Computed values

| Crystal | Symmetry | Functional | Remark | Excess enthalpy over a mechanical mixture of I4/mmm YbRu2Si2 and I4/mmm YbAg2Si2 [meV per atom] |
|---|---|---|---|---|
| Yb2Ag3RuSi4 | C222 | TPSS | doubtful: it includes the strain energy of another functional's geometry | 44.51 |